Calculated properties

Calculations on Mg2PdGeO6 (R3, No. 146) with HSE06 hybrid DFT yield a calculated bandgap of 3.84 eV.
Calculations on RbTaO3 (R3m) with r2SCAN meta-GGA yield a density ρ of 7.87 g cm⁻³, an energy above the lowest-energy combination of other phases of 21 meV per atom and a cohesive energy of 6.28 eV per atom.
With r2SCAN meta-GGA, we obtain for Mg2Sn3O8 (P-1, No. 2) an ion-clamped dielectric constant (r²SCAN) of 3.64.
Calculations on CsSc26C20 (Fm-3m, No. 225) with r2SCAN meta-GGA yield an atomic volume of 15.1 Å3/atom.
Calculations on CaHfN2 (I4_1/amd, No. 141) with r2SCAN meta-GGA yield a formation energy per atom of -1.72 eV per atom.
Calculations on Rh6In3AsS4 (P2, No. 3) with HSE06 hybrid DFT yield a calculated bandgap of 0.00 eV.
With r²SCAN+rVV10, we obtain for SrMgS2 (R-3m, No. 166) a magnetization M of 0.00 μB/atom.
Calculations on the (10-10) surface plane of TlIn7P8 (P3m1, No. 156) with the study of adsorption in HSE06+D4 (starting from r²SCAN+rVV10's structures) (remark: on one of two sides that nearly tie) yield a HSE06+D4 adsorption energy of sulfur of 0.01 eV and an E_ads(O) − E_ads(S) (HSE06+D4) of 0.94 eV.
With r²SCAN+rVV10, we obtain for Na4BeC12H4(BH4) (P3m1, No. 156) an atomic volume of 9.7 Å3/atom.
With r2SCAN meta-GGA, we obtain for Gd7ScSi6O24 (R3, No. 146) an atomic volume of 12.6 Å3/atom.
Calculations on HgSe3 (C2, No. 5) with r²SCAN+rVV10 yield a magnetization M of 0.00 μB/atom.
Calculations on MgHf3N4 (I4/mmm, No. 139) with r2SCAN meta-GGA yield a density ρ of 11.34 g cm⁻³, an energy above the lowest-energy combination of other phases of 15 meV per atom, a cohesive energy of 6.81 eV per atom and a Fermi-level density of states of 0.20 per eV per atom.